TlCaZrF7 (Cmcm) by DFT-r2SCAN → formation energy from the elements -3.72 eV per atom
Zr2CoH5 (I4cm) by DFT-PBE → formation energy from the elements -0.42 eV per atom
RbF3 (R-3m) by DFT-r2SCAN → formation energy from the elements -1.51 eV per atom
chalcopyrite silver indium disulfide (I$\bar{4}$2d, tetragonal) by DFT-r2SCAN → formation energy from the elements -0.58 eV per atom
monoclinic SrNi$_{3}$O$_{6}$ (Cm, monoclinic) by r2SCAN+rVV10 → formation energy from the elements -1.54 eV per atom
Fe2V4O13 (P4/mmm) by r2SCAN+U → formation energy from the elements -2.10 eV per atom
monoclinic Al$_{2}$Si$_{2}$O$_{5}$F$_{4}$ (Cm, monoclinic) by DFT-r2SCAN → formation energy from the elements -3.36 eV per atom
HfNbGe (I4/mmm) by DFT-r2SCAN → formation energy from the elements -0.69 eV per atom
monoclinic BeHBO$_{3}$ (P2$_{1}$, monoclinic) by DFT-PBE → formation energy from the elements -2.19 eV per atom
SnAs2Te4 (R3m) by r2SCAN+rVV10 → formation energy from the elements -0.06 eV per atom
Rb2PdI5 (Cmmm) by DFT-r2SCAN → formation energy from the elements -0.97 eV per atom
tetragonal Sr$_{2}$AgFeO$_{6}$ (I4/m, tetragonal) by r2SCAN+U → formation energy from the elements -1.75 eV per atom
rhombohedral Ba$_{2}$Cd$_{2}$As$_{2}$Se (R$\bar{3}$m, rhombohedral) by DFT-PBE → formation energy from the elements -1.06 eV per atom
orthorhombic Na$_{2}$CoS$_{2}$ (Ibam, orthorhombic) by r2SCAN+rVV10 → formation energy from the elements -0.97 eV per atom
Ni2MnRhO6 (R3) by DFT-r2SCAN → formation energy from the elements -1.36 eV per atom
tetragonal CaU$_{2}$N$_{4}$ (P4/mmm, tetragonal) by DFT-r2SCAN → formation energy from the elements -1.15 eV per atom
tetragonal beryllium polyphosphate (BeP$_{2}$O$_{6}$) (P4$_{3}$2$_{1}$2, tetragonal) by PBE0 → formation energy from the elements -2.42 eV per atom
Mg2HgZnPo4 (I-4) by r2SCAN+rVV10 → formation energy from the elements -0.42 eV per atom
cubic Tm$_{4}$Rh$_{7}$Sn$_{6}$ (Im$\bar{3}$m, cubic) by DFT-PBE → formation energy from the elements -0.80 eV per atom
hexagonal Fe$_{3}$Be$_{2}$Ge (P6/mmm, hexagonal) by DFT-r2SCAN → formation energy from the elements 0.23 eV per atom
Mn3PbN (Pm-3m) by DFT-r2SCAN → formation energy from the elements -0.22 eV per atom
orthorhombic MnPtZn (Pnma, orthorhombic) by DFT-r2SCAN → formation energy from the elements -0.55 eV per atom
tetragonal BaGdMo$_{2}$N$_{5}$ (P4/mmm, tetragonal) by DFT-r2SCAN → formation energy from the elements -0.97 eV per atom
CaRh2PdB2 (Cmmm) by DFT-r2SCAN → formation energy from the elements -0.58 eV per atom
tetragonal YTl (P4/mmm, tetragonal) by DFT-r2SCAN → formation energy from the elements -0.47 eV per atom
Rb3Na2Os2O11 (P1) by DFT-r2SCAN → formation energy from the elements -1.42 eV per atom
rhombohedral Cs$_{3}$Cr$_{2}$I$_{3}$Br$_{6}$ (R3m, rhombohedral) by DFT-PBE → formation energy from the elements -1.16 eV per atom
orthorhombic RbCu$_{2}$I$_{3}$ (Cmcm, orthorhombic) by HSEsol → formation energy from the elements -0.78 eV per atom
hexagonal KNa$_{2}$Zn$_{3}$Sb$_{3}$ (P$\bar{6}$m2, hexagonal) by DFT-r2SCAN → formation energy from the elements -0.45 eV per atom
hexagonal IrPb (P6$_{3}$/mmc, hexagonal) by DFT-r2SCAN → formation energy from the elements 0.19 eV per atom
monoclinic Na$_{2}$OsTaO$_{6}$ (P2$_{1}$/m, monoclinic) by DFT-r2SCAN → formation energy from the elements -2.16 eV per atom
trigonal Zr$_{2}$O (P$\bar{3}$m1, trigonal) by DFT-PBEsol → formation energy from the elements -1.84 eV per atom